Pu<sub>2</sub>Pt<sub>2</sub>Ga (space group P4/mbm, tetragonal)
functional: r2SCAN-L
remark: not the ground state
DOS near E<sub>F</sub> (about ±0.2 eV): 1.540 states/eV per atom
spin polarisation near the Fermi level: 60.99 %
maximum spin magnetic moment on a single atom: 4.933 μB